DFT results

Calculations on vacancy-mediated Ge diffusion in ditantalum nitride [P-31m] (substitutional on the Ta site, paired with V_Ta) with PBEsol on r²SCAN geometries (remark: not checked against measurements; activation energies built on it missed their lab check) yield an activation energy for migration in the [001] direction of 3.84 eV, an upper bound on the 3D migration barrier of 3.84 eV and a maximum saddle-point energy of the dopant-moving jumps, with the lowest dopant–vacancy pair as zero of 3.84 eV.
Calculations on diffusion of the interstitial Cu along the Σ17 (410)[001] symmetric tilt grain boundary in rock-salt TiN with r2SCAN (remark: not checked against measurements; a path might leave an antisite behind; not relaxed in its magnetic state) yield an energy barrier to migration along [1-40] of 5.46 eV, a lowest activation energy for migration along the boundary minus that in the bulk of -0.60 eV and a migration barrier in the easiest direction minus the bulk's, plus the segregation energy of -7.85 eV.
With PBEsol, we obtain for diffusion of the interstitial H along the (112)[1-10] symmetric tilt grain boundary in C11b MoSi2 (remark: not checked against measurements) an energy barrier to migration along [1-10] of 0.81 eV, an energy barrier to migration along [11-1] of 1.25 eV, a lowest activation energy for migration along the boundary minus that in the bulk of 0.39 eV and a migration barrier in the easiest direction minus the bulk's, plus the segregation energy of -0.53 eV.
With PBEsol, we obtain for diffusion of the pair of substitutional Ta and a vacancy on Al sites along the Σ5 (210)[001] symmetric tilt grain boundary in L12 Al3Sc (remark: not checked against measurements) an energy barrier to migration along [001] of 0.85 eV, an energy barrier to migration along [1-20] of 1.33 eV, a lowest activation energy for migration along the boundary minus that in the bulk of -0.65 eV and a migration barrier in the easiest direction minus the bulk's, plus the segregation energy of -1.89 eV.
With PBEsol on r²SCAN geometries, we obtain for V migration by the vacancy mechanism in IrO2 [P42/mnm] (on Ir's site, paired with a vacancy of Ir) (remark: not checked against measurements; activation energies built on it missed their lab check) a migration barrier in all three dimensions of 4.98 eV and a maximum saddle-point energy of the dopant-moving jumps, with the lowest dopant–vacancy pair as zero of 3.66 eV.
With PBEsol, we obtain for diffusion of the pair of substitutional Ti and a vacancy on Rh sites along the Σ5 (310)[001] symmetric tilt grain boundary in CsCl-type RhAl (remark: not checked against measurements; a path might leave an antisite behind; may depend on the cell's width) an energy barrier to migration along [1-30] of 4.71 eV.
Calculations on a missing tungsten atom on the C11b WSi2(110) surface terminated by both silicon and tungsten (without surface reconstruction) with PBEsol (remark: the same calculation in r2SCAN missed its lab check on pure metals' adatoms; this ideal face wouldn't be stable in equilibrium) yield a migration energy barrier in the [-110] direction of 2.10 eV.
With PBEsol on r²SCAN geometries, we obtain for Os migration by the vacancy mechanism in AuAl2 [Fm-3m] (on Al's site, paired with a vacancy of Al) (remark: not checked against measurements; activation energies built on it missed their lab check) a migration barrier in all three dimensions of 2.53 eV and a maximum saddle-point energy of the dopant-moving jumps, with the lowest dopant–vacancy pair as zero of 2.53 eV.
With optB86b-vdW on r²SCAN geometries, we obtain for Al interstitial migration in ruthenium monosilicide [Pm-3m] (remark: not checked against measurements) a migration barrier in all three dimensions of 1.84 eV, a formation energy of the highest transition state for Al migration, referenced to bulk Al of 7.21 eV, a true interstitial energy above the ground-state configuration on a host lattice site of 1.83 eV and an activation energy for migration as a true interstitial, with no stop on a host atom's site of 0.80 eV.
With optB86b-vdW on r²SCAN geometries, we obtain for vacancy-mediated Cd diffusion in zirconium nitride [Fm-3m] (substitutional on the N site, paired with V_N) (remark: not checked against measurements; activation energies built on it missed their lab check) a migration barrier in all three dimensions of 3.43 eV and a maximum saddle-point energy of the dopant-moving jumps, with the lowest dopant–vacancy pair as zero of 2.43 eV.
Calculations on vacancy-mediated In diffusion in Ti2CN [I4_1/amd] (ordered alloy, substitutional on the Ti site, paired with a Ti vacancy) with optB86b-vdW on r²SCAN geometries (remark: not checked against measurements; activation energies built on it missed their lab check) yield a migration barrier in all three dimensions of 4.25 eV and a maximum saddle-point energy of the dopant-moving jumps, with the lowest dopant–vacancy pair as zero of 1.94 eV.
With r2SCAN, we obtain for Mg interstitial migration in vanadium aluminum carbide [P6_3/mmc] (remark: not checked against measurements; a structure wasn't relaxed in its final electronic state) a migration energy in the (001) plane of 0.44 eV, an upper bound on the 3D migration barrier of 6.92 eV, a formation energy of the highest transition state for Mg migration, referenced to bulk Mg of 5.12 eV, a true interstitial energy above the ground-state configuration on a host lattice site of 0.21 eV and an activation energy for migration as a true interstitial, with no stop on a host atom's site of 0.23 eV.